Ti5Te4 (No. 87), Co_Ti (12-fold site), doped with 10% cobalt by DFT (PBEsol) (remark: doubtful: the cells may differ in a second way, such as a distortion that only some of them made, so their differences needn't come from the stated change) => mean dopant-site bond length (CN = 12) 2.858 angstrom
Mg9InGa2 (P4/mmm), Ge substituting for Ga, 12.5% Ge by r2SCAN meta-GGA => mean dopant-site bond length (CN = 12) 3.062 angstrom, change in cell volume per atom -0.098 %
Cs2SnF6 (Fm-3m), K substituting for Cs, 25% K by DFT (PBEsol) => mean dopant-site bond length (CN = 12) 3.296 angstrom, change in cell volume per atom 8.856 %
NaTl2AlF6 (No. 225), Zn_Tl, on 1 of 8 sublattice sites by HSE06 hybrid DFT (remark: doubtful: the result may have an error that comes from the set-up or the analysis) => mean dopant-site bond length (CN = 12) 2.892 angstrom
Ti3Sn (No. 221), Pb_Ti, on 1 of 24 sublattice sites by r2SCAN meta-GGA => mean dopant-site bond length (CN = 12) 2.997 angstrom, change in cell volume per atom 1.272 %
Mn4AlGe (No. 26), Sn_Al, on 1 of 4 sublattice sites by r2SCAN meta-GGA (remark: doubtful: the result may have an error that comes from the set-up or the analysis) => mean dopant-site bond length (CN = 12) 2.802 angstrom
tetragonal Pt3Al (No. 127), Sc_Pt (site 3 of 3), on 1 of 24 sublattice sites by r2SCAN meta-GGA (remark: doubtful: a label or description may not fit the structure that was computed) => mean dopant-site bond length (CN = 12) 2.821 angstrom
Ba2SrGe6 (No. 71), Ta_Sr, on 1 of 4 sublattice sites by r2SCAN meta-GGA => mean dopant-site bond length (CN = 12) 3.045 angstrom, change in cell volume per atom -2.297 %
hcp Fe (P63/mmc), Ag substituting for Fe, 1 in 36 by r2SCAN meta-GGA (remark: doubtful: the cells may be in different spin or electronic states, so their differences needn't come from the stated change) => mean dopant-site bond length (CN = 12) 2.653 angstrom
Sc3InS (R-3m), Ge substituting for In, 1 in 7 by r2SCAN meta-GGA (remark: doubtful: a label or description may not fit the structure that was computed) => mean dopant-site bond length (CN = 12) 3.155 angstrom
BaTiO3 (No. 20), Bi_Ba (site 1 of 2), on 1 of 6 sublattice sites by DFT (PBEsol) (remark: doubtful: the result may have an error that comes from the set-up or the analysis) => mean dopant-site bond length (CN = 12) 2.821 angstrom
cubic SrTiO3 (No. 221), Ba_Sr, on 1 of 8 sublattice sites by r2SCAN meta-GGA (remark: doubtful: a reported test of magnetic order or of stability may not show what is said of it) => mean dopant-site bond length (CN = 12) 2.806 angstrom